Calculated properties

| Compound | Symmetry | observed | Functional | Result |
|---|---|---|---|---|
| Li6Pt2N3 | Amm2 | - | DFT (r2SCAN) | density 5.77 g/cm³; energy above competing phases 45 meV/atom; cohesive energy 3.65 eV/atom; states at Fermi level 0.15 per eV per atom |
| kukharenkoite-(La) (Ba2La(CO3)3F) | - | - | DFT (r2SCAN) | density 4.66 g/cm³; energy above competing phases -3 meV/atom; cohesive energy 6.22 eV/atom |
| Sr16LaSc7W8O48 | P-1 | - | r2SCAN+U | density 6.43 g/cm³; energy above competing phases 17 meV/atom |
| TbWB4 | Pbam | - | DFT (r2SCAN) | density 10.04 g/cm³; energy above competing phases -45 meV/atom |
| Ti2NbBi | P4/mmm | - | DFT (r2SCAN) | density 8.72 g/cm³; energy above competing phases 19 meV/atom; cohesive energy 4.69 eV/atom; states at Fermi level 0.74 per eV per atom |
| Sr2CuGeSi2 | Fmmm | - | DFT (r2SCAN) | density 4.42 g/cm³; energy above competing phases 0 meV/atom; cohesive energy 4.02 eV/atom; states at Fermi level 0.12 per eV per atom |
| V3Sb4 | C2/m | - | r2SCAN+rVV10 | density 7.24 g/cm³; energy above competing phases -20 meV/atom; cohesive energy 3.97 eV/atom; states at Fermi level 0.21 per eV per atom |
| ZrP4O12 | Pbcn | - | DFT (r2SCAN) | density 3.08 g/cm³; energy above competing phases 25 meV/atom; cohesive energy 5.69 eV/atom |
| C15 UIr2 | - | density 19.62 g/cm³ (MgCu2 type (C15), 293 K, X-ray powder diffraction) | DFT (r2SCAN) | density 19.38 g/cm³; energy above competing phases -3 meV/atom; cohesive energy 7.25 eV/atom; states at Fermi level 1.34 per eV per atom |
| A-type Gd2O3 | - | Gd2O3 (phase not stated): density 7.41 g/cm³ (theoretical (fully dense)) | DFT (r2SCAN) | density 8.48 g/cm³; energy above competing phases 30 meV/atom; cohesive energy 7.00 eV/atom |
| sulfospurrite (Ca5Si2O8(SO4)) | - | density 2.97 g/cm³ (ternesite, orthorhombic, calculated from lattice parameters, X-ray) | DFT (r2SCAN) | density 2.99 g/cm³; energy above competing phases 2 meV/atom; cohesive energy 5.88 eV/atom |
| Hg2ZnTe3 | Cc | - | DFT (r2SCAN) | density 7.14 g/cm³; energy above competing phases 6 meV/atom; cohesive energy 1.85 eV/atom |